Calculations on InAlP2 (P-4m2) with 1.56% of the P sites occupied by Si (3.4×10²⁰ cm⁻³) (ordered alloy, periodically repeated neutral dopants, lattice constants fixed at the undoped r2SCAN values, no SOC) with LAK on r2SCAN geometries (remark: not checked against measurements) yield a calculated ⟨E⟩ − Ev of the minority-spin impurity band in the bandgap of 0.46 eV, a calculated bottom of the dopant-induced minority-spin band in the bandgap, referenced to the top of the valence band of 0.36 eV, a calculated top of the spin-down (minority) in-gap impurity band, referenced to the valence band top of 0.60 eV, a band filling of the minority-spin impurity states in the gap of 0.0 %, a Si-projected weight of the in-gap impurity band (minority spin) of 21 % and a total projected weight on Si's neighbors of the in-gap impurity states in the minority spin channel of 29 %.